DFT results

PBE0-D3(BJ)//ωB97X-D3(BJ) run on the gas-phase dissociation IrHCl3 → IrHCl2 + Cl (remark: not checked against measurements) finished: bond dissociation energy at 0 K = 2.46 eV
CCSD(T)//ωB97X-D3(BJ) run on reaction AlCl(NH₃)(g) → AlCl(g) + NH₃(g) (remark: not checked against measurements) finished: bond dissociation energy at 0 K = 0.44 eV
PBE0-D3(BJ)//ωB97X-D3(BJ) run on the gas-phase dissociation Ru(iPrCp) → Ru + iPrCp (remark: not checked against measurements; an atom's spin-orbit lowering may be too small) finished: bond dissociation energy at 0 K = 3.06 eV
B2GP-PLYP-D3(BJ)//ωB97X-D3(BJ) run on gas-phase dissociation IrCp(CO)(NMe3) → Ir(CO)(NMe3) + Cp (remark: not checked against measurements) finished: bond dissociation energy at 0 K = 3.19 eV
CCSD(T)//ωB97X-D3(BJ) run on reaction Co(CO)(NO)(OH₂)(g) → Co(CO)(OH₂)(g) + NO(g) (remark: not checked against measurements; some of this molecule's thresholds have a large triples correction; spin-contaminated) finished: bond dissociation energy at 0 K = 1.69 eV
ωB97M-V//ωB97X-D3(BJ) run on TeBr₄ → TeBr₃ + Br (gas phase) (remark: not checked against measurements) finished: bond dissociation energy at 0 K = 1.71 eV
r²SCAN-D4//ωB97X-D3(BJ) run on CFClBr₂ → CFClBr + Br (gas phase) (remark: not checked against measurements) finished: bond dissociation energy at 0 K = 2.38 eV
B2GP-PLYP-D3(BJ)//ωB97X-D3(BJ) run on FeBr(CO)₄ → Fe(CO)₄ + Br (gas phase) (remark: not checked against measurements; a ground state's spin is unsure; spin-contaminated) finished: bond dissociation energy at 0 K = 2.75 eV
CCSD(T)//ωB97X-D3(BJ) run on gas-phase dissociation TeHMe → TeH + CH3 (remark: not checked against measurements) finished: bond dissociation energy at 0 K = 2.17 eV
B2GP-PLYP-D3(BJ)//ωB97X-D3(BJ) run on gas-phase dissociation PGMEA → CH3OCH2CHCH3 + OAc, parent molecule: 1-methoxy-2-propyl acetate (remark: not checked against measurements) finished: bond dissociation energy at 0 K = 3.74 eV
r²SCAN-D4//ωB97X-D3(BJ) run on gas-phase dissociation Hmmp → CH3OCH2C(CH3)2 + OH, parent molecule: 1-methoxy-2-methyl-2-propanol (remark: not checked against measurements) finished: bond dissociation energy at 0 K = 3.81 eV
PBE0-D3(BJ)//ωB97X-D3(BJ) run on gas-phase dissociation NiPr2 → NiPr + iPr, parent molecule: diisopropylaminyl radical (remark: not checked against measurements) finished: bond dissociation energy at 0 K = 2.97 eV
PBE0-D3(BJ)//ωB97X-D3(BJ) run on the gas-phase dissociation TaFCl4 → TaCl4 + F (remark: not checked against measurements) finished: bond dissociation energy at 0 K = 5.24 eV
r²SCAN-D4//ωB97X-D3(BJ) run on gas-phase dissociation C5Me5H → C10H15 (SMILES [CH2]C1=C(C)C(C)C(C)=C1C) + H, parent molecule: pentamethylcyclopentadiene (remark: not checked against measurements) finished: bond dissociation energy at 0 K = 3.34 eV
B2GP-PLYP-D3(BJ)//ωB97X-D3(BJ) run on SbCl₂Br → SbCl₂ + Br (gas phase) (remark: not checked against measurements) finished: bond dissociation energy at 0 K = 2.79 eV
ωB97M-V//ωB97X-D3(BJ) run on gas-phase dissociation BMeI2 → BMeI + I (remark: not checked against measurements) finished: bond dissociation energy at 0 K = 3.50 eV